First-principles data

Task: estimate the r2SCAN on r2SCAN+rVV10 geometries result for a surface Cu atom (bonded to 9 Cu, and to N of the adsorbate; 0.2 Å above the adsorbate-free surface's top heavy atom) beside intact adsorbed SiMe3(NH2) on bare Cu(111) (coverage 1.14 per nm²).
Answer: Bader charge of Cu (ground state) 0.17 e and Bader charge of Cu (with the core hole, counting its charge) 0.67 e